First-principles data

O-site C with added H close to the a-SiO2/a-InGaZnO4 interface, 1.2 Å from interface 1 on the amorphous SiO2 side; HSE06 (remark: one site in one model; a metastable level; includes a wider rearrangement of the stack; an unsure charge correction; its depth differs with its charge; this method missed its lab check); transition level above valence band of amorphous InGaZnO4 (+2/+1): 1.53 eV